{"formula": "wurtzite GaN", "sg": "P63mc", "case": "S on N's site next to a vacancy of Ga, net spin 1 μB at charge -1 and 0 μB at charge -2", "xc": "DFT-r2SCAN", "remark": "such barriers missed their lab check, and real ones can be far lower", "classical activation energy for electron capture at charge -1, from the CC diagram [eV]": 0.07, "Marcus-theory energy barrier to electron capture, initial charge -1 [eV]": 0.16, "Eb (Marcus), hole capture, q = -2 [eV]": 0.51}
{"formula": "MgO", "case": "B_Mg-Sc_Mg associate, charge +1, Cs symmetry, local vibrational mode: the 2nd highest of 3", "xc": "DFT-r2SCAN", "remark": "its lab check passed, but had no case like this", "vibrational frequency in the harmonic approximation [1/cm]": 775, "harmonic vibrational frequency with the defect's ¹¹B replaced by ¹⁰B [1/cm]": 797}
{"formula": "P at a subsurface interstitial site of the Al/Ni-terminated NiAl(110) surface", "case": "P areal density 1.4 nm⁻², energetically preferred site between 2.15 and 4.3 Å deep", "xc": "rev-vdW-DF2", "remark": "a host atom moved far off its site; metastable, as a structure with a displaced host atom lies lower", "ν_min(P) (lowest of 3 modes, fixed host) [1/cm]": 239, "wavenumber ν̃ of the second highest of three localised phosphorus vibrations in a static lattice [1/cm]": 340, "wavenumber ν̃ of the highest of three localised phosphorus vibrations in a static lattice [1/cm]": 433}
{"formula": "Ti on Hf's site near the interface of monoclinic HfO2(001) on amorphous SiO2", "case": "0.8 Å into the monoclinic HfO2 from interface 2, at a site bonded to 7 O, Fermi level at the VBM of monoclinic HfO2, against hcp Ti and hcp Hf", "xc": "DFT-HSE06", "remark": "one site in one model; a hybrid's energy for a metal is a doubtful reference; not checked against measurements", "defect formation energy in charge state 0 [eV]": 1.26, "defect formation energy in charge state -1 [eV]": 5.82}
{"formula": "bare amorphous Al2O3", "case": "Cl atom (bonded to Al of the surface) of reacted SiH2Cl2 (split into ClH2Si (on O) and Cl (on Al)), coverage 0.90 per nm²", "xc": "r2SCAN on r2SCAN+rVV10 geometries", "remark": "one small patch, and a learned potential made the glass; other products may be lower", "ground-state partial charge on Cl from Bader analysis [e]": -0.82, "net Bader charge of the core-ionized chlorine atom, core-hole charge included [e]": 0.03, "ΔN_Bader of the adsorbate (core-hole state minus ground state, overestimates charge transfer)": 0.13}
{"formula": "Si(110), with one H on each top Si atom", "case": "etch step Br2(g) → Br (held as an anion, near the surface but with no covalent bond to it) + Br (on a further Si and its neighbour Si), with the surface's Si-Si parted (the first reaction of Br2 near the Si-Si chain bond of (*Si)(*SiH)2SiBr), 1.25 nm² cell", "xc": "transition-state theory on rev-vdW-DF2//r2SCAN+rVV10", "remark": "r2SCAN+rVV10 missed its lab check on barriers; a lower path may exist; another bond may react more easily", "log10 of the reaction rate per free site in s⁻¹ from the gas phase at 1 Torr and 25 °C": -4.3, "log10 of the reaction rate per free site in s⁻¹ from the gas phase at 1 Torr and 250 °C": -1.6, "log10 of the reaction rate per free site in s⁻¹ from the gas phase at 1 Torr and 600 °C": 0.0, "log₁₀[k(25 °C)/s⁻¹] for reaction from the adsorbed complex": 0.2, "log₁₀[k(250 °C)/s⁻¹] for reaction from the adsorbed complex": 5.3, "log₁₀[k(600 °C)/s⁻¹] for reaction from the adsorbed complex": 8.1}
{"formula": "GaP", "case": "point defect Cl_P, neutral, Cl relaxed off-center, defect concentration 1 × 10²⁰ cm⁻³", "xc": "r2SCAN + T-matrix and Boltzmann transport", "remark": "this method missed its lab check; rough, as an atom is too loosely held to be harmonic", "phonon thermal conductivity degradation (T = 300 K) [%]": 77, "defect-induced thermal resistivity at room temperature [m K/kW]": 32}
{"formula": "exit-channel complex of the gas-phase protolysis Ta(N(CH₃)₂)5 + N₂H₄ ⟶ Ta(N(CH₃)₂)4(NH₂NH) + HN(CH₃)₂", "case": "singlet spin state", "xc": "ωB97M-V//ωB97X-D3(BJ)", "remark": "not checked against measurements", "enthalpy relative to the separated reactants at 298 K [kJ mol⁻¹]": -61.7}
{"formula": "As on Ga's site near the interface of Al2O3 on In0.5Ga0.5As(110)", "case": "9.1 Å into the In0.5Ga0.5As from interface 2, the lower (110) face of In0.5Ga0.5As against Al2O3, at a site bonded to 4 As", "xc": "DFT-HSE06", "remark": "one site in one model; one charge is only metastable; this method missed its lab check", "defect transition level above the valence band of In₀.₅Ga₀.₅As for charge +1 → 0, without lattice relaxation after the transition [eV]": 0.68, "ionic relaxation energy in charge state 0 after a vertical transition from charge state +1 [eV]": 0.14, "defect transition level above the valence band of In₀.₅Ga₀.₅As for charge 0 → +1, without lattice relaxation after the transition [eV]": 0.39, "ionic relaxation energy in charge state +1 after a vertical transition from charge state 0 [eV]": 0.14, "ΔQ (+1/0) [amu^½ Å]": 2.5}
{"formula": "B(C₂H₃O₂)(OH)₂(aq) + H₂O = B(C₂H₃O₂)(OH)₃⁻ + H⁺", "case": "ligand, in any protonation state: acetate", "xc": "ωB97M-V/SMD//B3LYP-D4 with 12 explicit outer waters", "remark": "this method missed its lab check; the method's mean absolute error on like measurements is 1.6 log units", "pKa (25 °C)": 0.5, "ΔrG° at 25 °C [kJ mol⁻¹]": 2.8}
{"formula": "amorphous ternary oxide containing indium and zinc in a mole ratio of 2 to 1", "case": "O atom (bonded to 1 In and 3 Zn; 3.76 Å from the defect) at an O vacancy (charge +2; the missing O was bonded to 1 In and 3 Zn; nearest metals Zn at 1.8 Å, Zn at 2.0 Å, In at 2.7 Å, Zn at 2.7 Å and In at 3.3 Å)", "xc": "LAK on r2SCAN geometries", "remark": "such values missed their lab check; a learned potential made the glass", "¹⁷O NMR quadrupolar coupling parameter C_Q [MHz]": 2.44}
{"formula": "W(NtBu)2(NMe2)2 adsorbed on bare Pd(111)", "case": "adsorbed as the whole molecule, 0.61 per square nanometre", "xc": "r2SCAN+rVV10", "surface deformation energy [eV]": 0.31, "distortion energy of the adsorbate, E_dist,ads [eV]": 1.52, "interaction energy between the deformed adsorbate and the deformed surface [eV]": -5.22, "non-local van der Waals contribution to the adsorption energy [eV]": -1.54}
{"formula": "HfZrO₄", "sg": "No. 7", "case": "point defect Ag_Hf, polar orthorhombic phase, Hf and Zr in alternate (001) planes, charge -2, spin 1/2, about C1 symmetry, nucleus: Zr with 7 O at 2.05 to 2.24 Å, 3.44 Å from the atom with the most spin", "xc": "DD-PBE0 on HSE06 geometries", "remark": "not checked against measurements", "quadrupolar coupling constant of ⁹¹Zr [MHz]": -19.1}
{"formula": "α-quartz SiO₂", "sg": "No. 154", "case": "C_Si-V_O associate, total magnetic moment 1 μB for q = +1 and 0 μB for q = 0, metastable configuration at q = 0", "xc": "HISS", "remark": "one charge is never the lowest (negative U); this method missed its lab check", "charge-state transition level (+1/0) referenced to the VBM [eV]": 4.02, "donor ionization energy (+1/0) [eV]": 4.96}
{"formula": "reaction Ru(CH2CHCHCH2)(PhEt)* → Ru(CH2CHCHCH)(PhEt)* + H* on Ru(10-15) precovered with 11.8 H per nm²", "case": "1.69 nm² cell, PhEt: ethylbenzene", "xc": "harmonic transition-state theory on r2SCAN+rVV10//rev-vdW-DF2", "remark": "the same calculation in rev-vdW-DF2 missed its lab check on clean surfaces' barriers; an adsorbate's ring lies on the surface, and has nearly left its metal; the barrier may be too low, as DFT didn't follow the whole path; may be too fast, as any rise to the separated fragments isn't counted", "log10 of the forward rate coefficient in s⁻¹ at 200 °C": 6.8, "log10 of the forward rate coefficient in s⁻¹ at 300 °C": 7.9, "log10 of the forward rate coefficient in s⁻¹ at 400 °C": 8.7}
{"formula": "amorphous InGaZnO4 with 6.9 OH per nm²", "case": "reaction O-H* + Si2Cl6 → O-Si(SiCl3)Cl2* + HCl (first ligand exchange; SiCl3 = trichlorosilyl), 1.16 nm² cell", "xc": "RPBE//r2SCAN+rVV10", "remark": "r2SCAN+rVV10 missed its lab check on barriers; a barrierless path may exist; a higher saddle may lie on the way; a lower path may exist; a more strongly bound state lies off this path; one patch of a glass that a learned potential made", "activation barrier relative to the adsorbed state [eV]": 0.05}
{"formula": "reaction MoH2Cp2(g) + Si2H6(g) → MoSi2(s) + 2 CpH(g) + 3 H2(g)", "xc": "rev-vdW-DF2", "remark": "this method missed its lab check, putting depositions too far uphill", "reaction energy (electronic) [eV]": -1.71, "Gibbs free energy change at 200 °C for gaseous reactants and products each at 1 bar [eV]": -3.46, "Gibbs free energy change at 300 °C for gaseous reactants and products each at 1 bar [eV]": -3.81, "Gibbs free energy change at 400 °C for gaseous reactants and products each at 1 bar [eV]": -4.16}
{"formula": "clean InP(111)A-(2×2) surface", "case": "reaction AsH3(g) → AsH2* + H* (dissociative adsorption; AsH2 goes to the In atom and H to the P atom) at two bonded surface atoms (bare In and bare P), in-plane supercell area 1.80 nm²", "xc": "r2SCAN+rVV10", "net charge of the reacting In atom from Bader analysis of the transition state [e]": 0.88, "net charge of the reacting P atom from Bader analysis of the transition state [e]": -0.73, "net charge of the reacting As atom from Bader analysis of the transition state [e]": 0.29, "net charge of the reacting H atom from Bader analysis of the transition state [e]": 0.02}
{"formula": "gaseous Co(NH2)(iPr-amd)", "case": "name: amido(N,N'-diisopropylacetamidinato)cobalt", "xc": "ωB97M-V//ωB97X-D3(BJ)", "spin degeneracy of the electronic ground state": 4}
{"formula": "Cl-covered monoclinic HfO₂(-111), 9.2 Cl atoms/nm²", "case": "reaction Hf* + 4 Cl* + H2O(g) → Hf vacancy + HfCl3(OH)(g) + HCl(g) at a top Hf atom (originally bonded to 4 O and 3 Cl), 1.31 nm² slab cell", "xc": "rev-vdW-DF2//r2SCAN+rVV10", "remark": "r2SCAN+rVV10 missed its lab check on which materials etch; includes the strain of a crowded layer; may include a rearrangement of the surface", "net reaction energy per atom removed [eV]": 1.00}
{"formula": "4H-SiC", "sg": "P63mc", "case": "B on Si's site next to Cl on C's site, 4H polytype, charge -1, spin 1/2, on the hexagonal site of C and the quasi-cubic site of Si, about C1 symmetry", "xc": "PBEsol on HSE06 geometries", "integrated spin density summed over all B sites [electrons]": 0.00, "integrated spin density summed over all C sites [electrons]": 0.32, "integrated spin density summed over all Cl sites [electrons]": 0.02, "integrated spin density summed over all Si sites [electrons]": 0.66}
{"formula": "H₂O* → OH* + H* step on a θ-CuAl₂(101) slab with mixed Al/Cu termination", "xc": "RPBE//rev-vdW-DF2", "ETS − EIS, with the adsorbed reactant as initial state [eV]": 0.50, "transition-state level on the energy profile, with the gas-phase reactant as zero [eV]": 0.27}
{"formula": "TaN", "sg": "No. 187", "case": "free-standing (0001) nanofilm (thickness 1.3 nm), 9 atomic layers thick, Ta-terminated top and bottom, top side covered with 6.7 ordered Cl adatoms per nm², current in the [11-20] direction at 300 K", "xc": "RPBE on rescaled r2SCAN geometries", "remark": "not checked against measurements; a slightly lower magnetic state may exist; the adsorbed atoms are so close that they probably repel and overlap", "G_ball/W [G₀/nm]": 4.70, "specific ballistic conductance Gb/A [×10¹⁵ S/m²]": 0.278, "(G_bal/A)/(G_bal/A)_bulk": 6.73, "σ/σ_bulk (same constant τ)": 5.58}
{"formula": "cleavage of the Si(OH)-Si back bond (the Si-Si bond) by aqueous OH⁻ and N(CH₃)₄⁺ at a corner of a ten-atom Si cluster capped with H, representing a Si(111) face", "case": "adduct-free direct pathway, 1 M etchant as a preformed complex, 3 added explicit waters", "xc": "r2SCAN-D4/SMD//B3LYP-D4", "remark": "this method missed its lab check; a lower path may exist", "overall free-energy barrier ΔG‡ (25 °C, largest climb from the reactants or any earlier minimum) [kJ mol⁻¹]": 67.9, "log10(k_Eyring/s⁻¹) per bond at 25 °C with 1 mol/L pre-associated etchant": 0.9}